First-principles data

Task: estimate the PBEsol result for the Pt5P2(0 0 1) surface (space group C2/c) (thickness t = 7.3 Å).
Answer: vacuum work function 5.16 eV

Q: What does HSE06 give for the (10-10) surface of Sc2Rh3Ga (space group P-3m1) (3.8 Å film)?
A: The vacuum work function is 3.94 eV.

Q: What does WC give for the ScZrPtPd(1 1 0) surface (space group F-43m) (thickness t = 7.0 Å)?
A: The vacuum work function is 3.27 eV.

Task: estimate the LDA result for the Ca6Sn2O(10-11) surface (space group P-3m1) (thickness t = 12.3 Å).
Answer: vacuum work function 3.14 eV

Q: What does r2SCAN give for the AgCu2Al(1 1 0) surface (space group P4mm) (thickness t = 8.7 Å)?
A: The vacuum work function is 4.70 eV.

Q: What does r2SCAN give for a (11-20) film of RbPdF6 (~8 Å thick, indexed on the ordered crystal's axes)?
A: The vacuum work function is 9.25 eV.

Q: What does PBEsol give for the Ba2AgO4(0 0 1) surface (space group I4/mmm) (thickness t = 12.9 Å)?
A: The vacuum work function is 3.59 eV.

Task: estimate the r2SCAN result for the W2Co(1 0 1) surface (space group I4/mcm) (thickness t = 9.2 Å).
Answer: vacuum work function 4.72 eV

Q: What does r2SCAN give for the NbPd4(1 0 0) surface (space group I4/m) (thickness t = 9.4 Å)?
A: The vacuum work function is 4.35 eV.

Q: What does HSE06 give for the (11-20) surface of Au2InSn (space group R3m) (5.9 Å film) (remark: doubtful)?
A: The vacuum work function is 4.30 eV.

Q: What does LDA give for a (10-10) film of IrPt2 (about 12 Å thick ({211} on the underlying cubic axes))?
A: The vacuum work function is 5.61 eV.

Task: estimate the r2SCAN result for the Ta3W5(1 1 0) surface (space group P4/mmm) (thickness t = 6.8 Å).
Answer: vacuum work function 4.84 eV

Q: What does WC give for the Mg8Ga(0 0 1) surface (space group I4/mmm) (thickness t = 6.6 Å)?
A: The vacuum work function is 2.93 eV.

Q: What does HSE06 give for the (11-20) surface of YPt2Ga (space group P63/mmc) (10.8 Å film)?
A: The vacuum work function is 3.93 eV.

Q: What does r2SCAN+SOC give for the SrCa2Zn2Si2(11-20) surface (space group R-3m) (thickness t = 6.3 Å)?
A: The vacuum work function is 3.45 eV.

Task: estimate the HSE06 result for the Ba4PdAu(0 0 1) surface (space group C2/c) (thickness t = 6.4 Å).
Answer: vacuum work function 2.30 eV

Task: estimate the r2SCAN+rVV10 result for the La3Co(0 0 1) surface (space group Pnma) (thickness t = 13.0 Å).
Answer: vacuum work function 2.65 eV

Q: What does r2SCAN+SOC give for the (101) surface of Ir5InAl4 (space group P4/mmm) (8.8 Å film)?
A: The vacuum work function is 4.07 eV.

Task: estimate the HSE06 result for the (110) surface of HfZrMoZn (space group P4mm) (7.1 Å film).
Answer: vacuum work function 4.28 eV

Q: What does r2SCAN give for the (0001) surface of Ir2In3 (space group P-3m1) (16.5 Å film)?
A: The vacuum work function is 4.37 eV.

Task: estimate the HSE06 result for the (001) surface of Sc3Au2Ga4 (space group C2/m) (14.6 Å film).
Answer: vacuum work function 4.15 eV

Task: estimate the HSE06 result for the SrMg2SnSi(1 0 0) surface (space group I4mm) (thickness t = 6.9 Å).
Answer: vacuum work function 3.71 eV

Task: estimate the LDA result for the CuSnSb2(1 1 0) surface (space group I-42d) (thickness t = 10.9 Å).
Answer: vacuum work function 4.83 eV

Task: estimate the HSE12s result for the Ru2CuAl3(1 0 0) surface (space group P4/nmm) (thickness t = 10.6 Å).
Answer: vacuum work function 4.91 eV